DFT results

BEEF-vdW on rev-vdW-DF2 geometries predicts that an ordered monolayer of the carboxylic acid C13H26O2 (R-COOH → RCOO* + ½ H2, R = dodecyl) on bare Cu(111) surface (3.64 molecules per nm², 1 per cell) (remark: this kind of calculation missed its lab check; such changes were mostly too negative) has an overlayer-induced change in work function ΔW of -0.79 eV.
BEEF-vdW on rev-vdW-DF2 geometries gives an ordered monolayer of the phosphonic acid C11H25O4P (R-PO(OH)2 → RPO3H* + ½ H2, R = 11-hydroxyundecyl) on bare Mo(110) surface (4.09 molecules per nm², 2 per cell) (remark: this kind of calculation missed its lab check; such changes were mostly too negative) an overlayer-induced change in work function ΔW of -1.78 eV.
optB88-vdW on rev-vdW-DF2 geometries gives an ordered monolayer of the carboxylic acid C9H18O2 (R-COOH → RCOO* + ½ H2, R = octyl) on bare W(110) (4.72 molecules per nm², 1 per cell) (remark: this kind of calculation missed its lab check; such changes were mostly too negative; noisy by about 0.05 eV) an overlayer-induced change in work function ΔW of -2.22 eV.
r2SCAN+rVV10 on rev-vdW-DF2 geometries gives an ordered monolayer of the amine C10H6F17N (R-NH2 → RNH2*, R = 1H,1H,2H,2H-perfluorodecyl) on bare monoclinic HfO2(-111) (2.29 molecules per nm², 1 per cell) (remark: this kind of calculation missed its lab check; such changes were mostly too negative) a surface-dipole contribution to the work function change on coating (vacuum-level step, no band bending) of -0.65 eV.
optB88-vdW on rev-vdW-DF2 geometries predicts that an ordered monolayer of the amine C4H11N (R-NH2 → RNH2*, R = butyl) on bare α-Al2O3(0001) (3.41 molecules per nm², 2 per cell) (remark: this kind of calculation missed its lab check; such changes were mostly too negative) has a surface-dipole contribution to the work function change on coating (vacuum-level step, no band bending) of -2.28 eV.
BEEF-vdW on rev-vdW-DF2 geometries predicts that an ordered monolayer of the carboxylic acid C19H38O2 (R-COOH → RCOO* + H*, R = octadecyl, H* on a surface anion) on anatase-type TiO₂ with a clean exposed (101) plane (5.17 molecules per nm², 2 per cell) (remark: this kind of calculation missed its lab check; such changes were mostly too negative) has a surface-dipole contribution to the work function change on coating (vacuum-level step, no band bending) of -0.87 eV.